With r2SCAN+rVV10, we obtain for (dimethylamino)dimethyl(octyl)silane adsorbed on methylated a-SiO2 (SiOCH model) with 2.8 Si-CH3 and 1.4 OH per nm² (2.90 nm² cell) (remark: one patch of a glass that a learned potential made; the slab may have a lower form) a closest N···H contact, N of the molecule to H of the surface of 1.63 Å and a q_Bader of the adsorbed molecule of 0.10 e.